First-principles data

According to vdW-DF3-opt2, rhombohedral In1 Se3 Y1 (space group R3m) has a theoretical band-gap energy of 0.72 eV.